## NaAgCl4 (P21/c)
a model fitted to full electron-phonon transport (PBEsol, on bands fitted to HSE06's) results
peak directionally averaged thermoelectric power factor for electrons, predicted by a model fit to full matrix elements: 3.4 μW/(cm K²)

## calcite-type indium(III) borate
a model fitted to full electron-phonon transport (PBEsol, on bands fitted to HSE06's) results
peak directionally averaged thermoelectric power factor for electrons, predicted by a model fit to full matrix elements: 2.6 μW/(cm K²)

## tetragonal AgInS4Zn2 (I-4, #82), carriers: electrons
a model fitted to full electron-phonon transport (PBEsol, on bands fitted to HSE06's) results
peak directionally averaged thermoelectric power factor for electrons, predicted by a model fit to full matrix elements: 4.8 μW/(cm K²)

## BeAl2SiN4 (I-42m)
a model fitted to full electron-phonon transport (PBEsol, on bands fitted to HSE06's) results
peak directionally averaged thermoelectric power factor for electrons, predicted by a model fit to full matrix elements: 22 μW/(cm K²)

## Ba2Sc2O5 (Pbam)
a model fitted to full electron-phonon transport (PBEsol, on bands fitted to HSE06's) results
peak directionally averaged thermoelectric power factor for electrons, predicted by a model fit to full matrix elements: 1.9 μW/(cm K²)

## tetragonal N2SrTi (P4/nmm, #129)
a model fitted to full electron-phonon transport (PBEsol, on bands fitted to HSE06's) results
peak directionally averaged thermoelectric power factor for electrons, predicted by a model fit to full matrix elements: 13 μW/(cm K²)

## tetragonal As4GeSiZn2 (I-4, #82), carriers: electrons
a model fitted to full electron-phonon transport (PBEsol, on bands fitted to HSE06's, with spin-orbit coupling) results
peak directionally averaged thermoelectric power factor for electrons, predicted by a model fit to full matrix elements: 38 μW/(cm K²)

## Sc2O2S (P63/mmc)
a model fitted to full electron-phonon transport (PBEsol, on bands fitted to HSE06's) results
peak directionally averaged thermoelectric power factor for electrons, predicted by a model fit to full matrix elements: 9.6 μW/(cm K²)

## SrZnO2 (Pnma)
a model fitted to full electron-phonon transport (PBEsol, on bands fitted to HSE06's) results
peak directionally averaged thermoelectric power factor for electrons, predicted by a model fit to full matrix elements: 2.6 μW/(cm K²)

## orthorhombic Al5As3Se3 (Pmm2, #25)
a model fitted to full electron-phonon transport (PBEsol, on bands fitted to HSE06's) results
peak directionally averaged thermoelectric power factor for electrons, predicted by a model fit to full matrix elements: 12 μW/(cm K²)

## AgCd2AlTe4 (I-4), carriers: electrons
a model fitted to full electron-phonon transport (PBEsol, on bands fitted to HSE06's, with spin-orbit coupling) results
peak directionally averaged thermoelectric power factor for electrons, predicted by a model fit to full matrix elements: 9.2 μW/(cm K²)